Q: What does r2SCAN+U give for orthorhombic CrVO4?
A: The lowest optical phonon frequency ω_opt(Γ) is 168 cm⁻¹.

Task: estimate the r2SCAN+U result for NaCaMgFeSi4O12 [C2].
Answer: lowest optical phonon frequency ω_opt(Γ) 113 cm⁻¹

Q: What does PBEsol give for HfTaN [P4/nmm]?
A: The lowest optical phonon frequency ω_opt(Γ) is 105 cm⁻¹, the highest Γ-point phonon frequency without LO–TO splitting is 581 cm⁻¹ and the rms vibrational wavenumber is 308 cm⁻¹.

Q: What does r2SCAN+U give for GaMoO4 [I41md]?
A: The lowest optical phonon frequency ω_opt(Γ) is 143 cm⁻¹.